Crystal  Method  Remark  Result
sample 9 of the contact of amorphous Ti0.50(Si,Ge)0.50 on Si0.5Ge0.5 with Ge replaced by Ga at plane 5, site 3 (3 Ge and 1 Si neighbours)  r2SCAN (VASP, relaxed, k points: 6)  -  segregation energy from the bulk -0.278 eV; shift of the electron barrier 0.914 eV; volume added by the dopant -1.53 Å³
O2 on 1 ML Ru/Pt(111) at an oxygen coverage of 1/4 ML  PET-MAD (a learned potential)  -  O2 dissociation barrier 0.00 eV; O2 dissociative adsorption energy -6.82 eV
Si hopping along Si⁰-Ge(for Si²⁺)-O at a Si(110)/SiO2 interface, model D (entry 25: Si-Si 2.35 Å, Si-O-Si 134°)  PET-MAD (a learned potential)  -  formation energy relative to the atom in crystalline Si 2.52 eV; energy change in the hop -0.0859 eV
the insertion of SiCl(SiH3) into H3Si-OH  MP2 (PySCF)  -  binding energy of the complex 60.72 kJ/mol; insertion barrier -26.24 kJ/mol; reaction energy -209.31 kJ/mol
Se in a void of the film (site 2, with 3 Ti and 7 Si as neighbours) at a contact of amorphous Ti0.50Si0.50 on Si, wide sample 2  PET-MAD (a learned potential, unrelaxed)  -  segregation energy from the bulk 2.31 eV
substitutional B on Si site 1 (4 Si neighbors) in layer 2 of the a-Ti0.50(Si,Ge)0.50/Si0.5Ge0.5 contact (sample 3)  a tunnelling model on r2SCAN (VASP, relaxed)  -  log10 of the contact resistivity in Ω cm² -9.15
B in a void of the film (site 3, with 1 Ti and 2 Si as neighbours) at a contact of amorphous Ti0.50Si0.50 on Si, sample 6  a tunnelling model on r2SCAN (VASP, unrelaxed)  -  log10 of the contact resistivity in Ω cm² -8.71
a Σ17(530) grain boundary in Cu with S in hole 1 and S for its roomy atom  LDA (CP2K, on a learned potential's structure)  -  specific resistance 0.8773 fΩ m²
O-covered Rh(111) prepared by dosing 100 L of O2 at 300 K  kinetic Monte Carlo on r2SCAN (our DFT code)  -  oxygen coverage 0.35 ML
boron impurity in a cavity of the amorphous Ti0.50Ge0.50 overlayer at its contact with the germanium substrate (site 1, neighbouring 3 Ti and 5 Ge, sample 2)  a tunnelling model on r2SCAN (our DFT code, unrelaxed)  -  log10 of the contact resistivity in Ω cm² -9.00
O-covered Os(0001) prepared by dosing 1000 L of O2 at 250 K  kinetic Monte Carlo on BEEF-vdW (Quantum ESPRESSO)  -  oxygen coverage 0.70 ML
Σ5(310) copper grain boundary with the atom at its most crowded site removed  LDA (SIESTA, on a learned potential's structure, single-ζ)  -  specific resistance 0.1596 fΩ m²
second configuration of a (11-23) grain boundary in ruthenium with a solute S atom occupying the compressed lattice site  PET-MAD (a learned potential)  -  segregation energy per defect -2.14 eV; excess volume 0.621 Å
phosphorus impurity occupying silicon site 1 in plane 5, surrounded by 4 Si, at an amorphous Ti0.33Si0.67 contact on silicon (sample 1)  a tunnelling model on r2SCAN (VASP, relaxed, k points: 4)  -  log10 of the contact resistivity in Ω cm² -9.54
H3Si-OH bond activation by insertion of GaH  ωB97M-V (PySCF, def2-TZVPD)  -  binding energy of the complex 24.46 kJ/mol; insertion barrier 58.13 kJ/mol; reaction energy -58.98 kJ/mol
As for Si in the film (site 13, with 6 Ti and 1 Si as neighbours) at a contact of amorphous Ti0.50Si0.50 on Si, sample 8  r2SCAN (VASP, relaxed)  -  segregation energy from the bulk -1.02 eV; shift of the electron barrier 0.0105 eV; volume added by the dopant 1.76 Å³
COF2 elimination from HF2Si–OCF3  MP2 (Psi4, basis: jun-cc-pV(Q+d)Z)  -  barrier 1.308 eV; reaction energy -0.274 eV
oxygen on Co(0001), after 30 L of O2 at 400 K  kinetic Monte Carlo on the mean of r2SCAN and BEEF-vdW  a bulk oxide is more stable  oxygen coverage 0.34 ML
O2 on the ruthenium (0001) surface at an oxygen coverage of 3/8 monolayer (oxygen placed away from the pair)  r2SCAN (VASP)  -  O2 dissociation barrier 0.00 eV; O2 dissociative adsorption energy -4.13 eV; work function before O2 arrives 5.52 eV
O-covered V(110) prepared by dosing 300 L of O2 at 600 K  kinetic Monte Carlo on PET-MAD (a learned potential)  -  oxygen coverage 0.98 ML
C-doped Cu Σ5(210) grain boundary (interstitial site 1, 2× cell)  PET-MAD (a learned potential)  -  segregation energy per defect -0.697 eV; boundary energy 0.581 J/m²; excess volume 0.424 Å
Σ13(320) grain boundary in Mo, second form, with C in hole 1 and C in hole 2 and H in hole 3  r2SCAN meta-GGA  -  segregation energy per defect -1.74 eV; boundary energy -0.15 J/m²; excess volume 0.454 Å
Si hopping along Si⁰-Si²⁺-O at a rough Si(001)/SiO2 interface (entry 27: Si-Si 2.45 Å, Si-O-Si 142°) at +1.0% strain  r2SCAN (VASP, relaxed, arrangements: 3)  -  formation energy relative to the atom in crystalline Si 2.66 eV; energy change in the hop -0.389 eV
oxygen on Mg(0001)  PET-MAD (a learned potential)  -  O adsorption energy at 1/4 ML -5.59 eV; O adsorption energy from 1/4 to 1/2 ML -5.83 eV; O adsorption energy from 1/2 to 1 ML -5.87 eV; upright O vibration at 1/4 ML 268 cm⁻¹